DFT results

## a-In-Zn-O (cation ratio In:Zn = 1:2), 84 O atoms, quenched structure 6, no defects
r2SCAN with semicore states results
remark: such values missed their lab check; a learned potential made the glass
average absolute nuclear quadrupole coupling constant C_Q of ¹⁷O across all sites: 2.65 MHz
average absolute nuclear quadrupole coupling constant (C_Q) of ¹⁷O for the 10 sites with 3-fold metal coordination: 4.15 MHz
average absolute nuclear quadrupole coupling constant (C_Q) of ¹⁷O for the 73 sites with 4-fold metal coordination: 2.46 MHz

## amorphous indium gallium zinc oxide with an atomic ratio of In:Ga:Zn = 2:1:3, 90 O atoms, quenched structure 7, no defects
LAK on r2SCAN geometries results
remark: such values missed their lab check; a learned potential made the glass
average absolute nuclear quadrupole coupling constant C_Q of ¹⁷O across all sites: 3.01 MHz
average absolute nuclear quadrupole coupling constant (C_Q) of ¹⁷O for the 34 sites with 3-fold metal coordination: 4.20 MHz
average absolute nuclear quadrupole coupling constant (C_Q) of ¹⁷O for the 54 sites with 4-fold metal coordination: 2.34 MHz

## a-Ga-Zn-O (cation ratio Ga:Zn = 5:1), 102 O atoms, quenched structure 7, no defects
LAK on r2SCAN geometries results
remark: such values missed their lab check; a learned potential made the glass
average absolute nuclear quadrupole coupling constant C_Q of ¹⁷O across all sites: 4.90 MHz
average absolute nuclear quadrupole coupling constant (C_Q) of ¹⁷O for the 92 sites with 3-fold metal coordination: 5.09 MHz
average absolute nuclear quadrupole coupling constant (C_Q) of ¹⁷O for the 9 sites with 4-fold metal coordination: 3.02 MHz

## amorphous In-Ga-Zn oxide (In:Ga:Zn = 2:3:1), 102 O atoms, defect-free, quenched sample 6
r2SCAN with semicore states results
remark: such values missed their lab check; a learned potential made the glass
average absolute nuclear quadrupole coupling constant C_Q of ¹⁷O across all sites: 4.10 MHz
average absolute nuclear quadrupole coupling constant (C_Q) of ¹⁷O for the 68 sites with 3-fold metal coordination: 4.88 MHz
average absolute nuclear quadrupole coupling constant (C_Q) of ¹⁷O for the 33 sites with 4-fold metal coordination: 2.44 MHz